Crystal, Symmetry, Case, Functional, Remark, Result
amorphous In-Ga-O with In:Ga = 1:5, -, "Ga atom (neighbours O at 1.85, 1.90, 1.99, 2.04 and 2.29 Å; H at 1.84 Å; nearest metal Ga at 2.77 Å; 1.84 Å from the defect) with the most spin in its sphere at an O vacancy holding two H (charge +1; as H2; the missing O was bonded to 3 Ga; nearest metals Ga at 2.2 Å, Ga at 2.2 Å, Ga at 2.5 Å, In at 3.5 Å and Ga at 3.7 Å)", HSE06 on r²SCAN geometries, a learned potential made the glass; it may ionize in a larger cell; this form is never the stable one in HSE06, s-orbital spin population in the atom's PAW sphere 0.068 electrons; on-site p spin magnetisation within the PAW radius 0.062 electrons; n_d↑ − n_d↓ in the atom's PAW sphere 0.018 electrons
gaseous S(NH2)2, -, name: diamidosulfur, ωB97M-V//ωB97X-D3(BJ), not checked against measurements, ionization energy without geometry relaxation 9.14 eV; ionization energy (adiabatic) 8.03 eV
isolated neutral H–Zn diatomic system, -, lowest-energy spin-unrestricted solution found, scalar-relativistic r²SCAN, -, ⟨S²⟩ at 0.6 Å 0.75; ⟨S²⟩ at 0.7 Å 0.75; ⟨S²⟩ at 0.8 Å 0.75; ⟨S²⟩ at 0.9 Å 0.75; ⟨S²⟩ at 1 Å 0.75; ⟨S²⟩ at 1.1 Å 0.75
m-hafnia, -, "Hf-site vacancy neighboring a H interstitial, charge -1, at a 3-fold site of O, C1 symmetry, atom: the defect's H, with 1 O as neighbours", r²SCAN, the structure may be metastable in r2SCAN; the structure changed as it relaxed, d(H···O) to the closest acceptor that O–H points towards 2.23 angstrom; O···O distance to the nearest acceptor that the O–H bond points toward 3.07 angstrom; donor–hydrogen–acceptor angle for O–H and the nearest acceptor it faces (O) 143 degrees
dissociation of adsorbed CF3C(O)CCOH into adsorbed CF3C(O)CCO and H on Ir(211), -, -, harmonic transition-state theory on r²SCAN+rVV10//rev-vdW-DF2, the same calculation in rev-vdW-DF2 missed its lab check on barriers, "log10(k_f/s⁻¹) at 200 °C 5.7; log10(k_f/s⁻¹) at 300 °C 7.0; log10(k_f/s⁻¹) at 400 °C 8.0; 300 °C reverse rate constant per site at unit coverages, log10(k/s⁻¹) 1.7; log10 γ at 300 °C, γ = reaction probability per gas-surface collision 0.0"
"O vacancy with extra NH, near the a-HfO2/a-In2O3 interface", -, "depth in a-HfO2 = 5.4 Å, relative to interface 1", r²SCAN, one site in one model; not checked against measurements, E_b (positive if bound) relative to an isolated NH radical at fixed charge +1 4.82 eV; E_b (positive if bound) relative to an isolated NH radical at fixed charge 0 6.77 eV
amorphous InGaZnO4 generated with a cooling rate of 270 K/ps, -, "Ga atom (bonded to 4 O at 1.83 to 1.87 Å), quenched structure 7, no defects", r²SCAN with semicore states, such values missed their lab check; a learned potential made the glass, C_Q(⁷¹Ga) -10.0 MHz
decomposition of adsorbed SiHBr2 to adsorbed SiBr2 and adsorbed H on the silicon-terminated (10-11) face of hexagonal MoSi2, -, -, harmonic transition-state theory on r²SCAN+rVV10//rev-vdW-DF2, "the same calculation in rev-vdW-DF2 missed its lab check on barriers; the surface itself rearranges; no saddle, as the path falls straight to the products", log10(k_f/s⁻¹) at 200 °C 12.9; log10(k_f/s⁻¹) at 300 °C 12.8; log10(k_f/s⁻¹) at 400 °C 12.8
cobalt disilicide, Fm-3m, "fluorite phase, relaxed tensile test along [111], constant confining pressure of 4 GPa, σ and ε referenced to the hydrostatically compressed crystal", r²SCAN, -, deformation enthalpy at 1% elongation 1.0 meV per atom; deformation enthalpy at 2.5% elongation 6.0 meV per atom; deformation enthalpy at 5% elongation 22.5 meV per atom; deformation enthalpy at 7.5% elongation 46.1 meV per atom; deformation enthalpy at 8.8% elongation 59.2 meV per atom
"Al/Gd co-doped ZrO2 (6.25/6.25 cat.%, antipolar o-phase, Pbca) with 3.12% of its O sites vacant for charge balance", -, "zero stress, one Zr28Al2Gd2O62 special quasirandom structure (SQS)", LDA, not checked against measurements, pseudocubic short-axis length 5.018 angstrom; middle pseudocubic lattice parameter 5.039 angstrom; long-axis lattice parameter of the pseudocubic cell 5.164 angstrom
wz-GaN with a cation-site Y concentration of 8.33%, -, "(0001) film, in-plane biaxial strain +2%, a single quasi-random Ga44Y4N48 configuration, best (lowest) unconstrained path found for reversing P in 48 f.u.", HSE06 on r²SCAN+rVV10 geometries, not checked against measurements, switching barrier E_b 85.5 meV per formula unit
the reaction TiCp(NH)Cl2* → TiCpCl2* + NH* on N/Ti-terminated TiN(100), -, -, harmonic transition-state theory on rev-vdW-DF2, "this method missed its lab check on barriers; a lower path, on which other bonds change too, may exist; a much lower path may exist", "log10(k_f/s⁻¹) at 200 °C -8.0; log10(k_f/s⁻¹) at 300 °C -4.6; log10(k_f/s⁻¹) at 400 °C -2.2; 300 °C reverse rate constant per site at unit coverages, log10(k/s⁻¹) 1.1"